Computed values

Within r²SCAN+rVV10, a freestanding (100)-oriented monoclinic ZrO₂ (P21/c) thin film with a thickness of 6 cation layers (clean surface, 1×2 supercell) (remark: this method missed its lab check) is found to have a change from the bulk in the spacing between cation layers 1 and 2 (counted from the surface, mean of both faces) of -2.2 %, a change from the bulk in the spacing between cation layers 2 and 3 (counted from the surface, mean of both faces) of 0.2 % and a change from the bulk in the spacing between cation layers 3 and 4 (counted from the surface, mean of both faces) of -0.3 %.

a freestanding (111)-oriented HfO₂ thin film 5 cation layers thick, cut from the ferroelectric orthorhombic Pca2_1 phase (polar c axis, 1×2 supercell, 1 F⁻ adsorbed on the positive surface and as many O replaced by F on the negative surface per 90 Å² cell) was studied in r²SCAN+rVV10 (remark: not checked against measurements), where its change from the bulk in the spacing between cation layers 1 and 2 (counted from the polarization's positive face) equals 0.2 %, its change from the bulk in the spacing between cation layers 2 and 3 (counted from the polarization's positive face) equals 0.2 %, its change from the bulk in the spacing between cation layers 3 and 4 (counted from the polarization's positive face) equals 0.3 % and its change from the bulk in the spacing between cation layers 4 and 5 (counted from the polarization's positive face) equals -0.2 %.

a freestanding (011)-oriented monoclinic Hf₀.₅Zr₀.₅O₂ (P21/c) thin film with a thickness of 8 cation layers (Hf and Zr on alternate atomic planes, top and bottom surfaces each with 2 × (2 F in place of one O) per 38 Å² cell) was studied in r²SCAN+rVV10 (remark: not checked against measurements), where its change from the bulk in the spacing between cation layers 1 and 2 (counted from the surface, mean of both faces) equals 3.0 %, its change from the bulk in the spacing between cation layers 2 and 3 (counted from the surface, mean of both faces) equals -1.1 %, its change from the bulk in the spacing between cation layers 3 and 4 (counted from the surface, mean of both faces) equals 2.2 % and its change from the bulk in the spacing between cation layers 4 and 5 (counted from the surface, mean of both faces) equals -0.4 %.

Within r²SCAN+rVV10, a Pbcn TiO₂ (001) slab model (α-PbO₂ prototype, 5 cation layers, no substrate) (Miller indices referred to a 4.5 × 5.5 × 4.9 Å cell, clean surface) (remark: this method missed its lab check) is found to have a change from the bulk in the spacing between cation layers 1 and 2 (counted from the surface, mean of both faces) of -2.8 % and a change from the bulk in the spacing between cation layers 2 and 3 (counted from the surface, mean of both faces) of 1.1 %.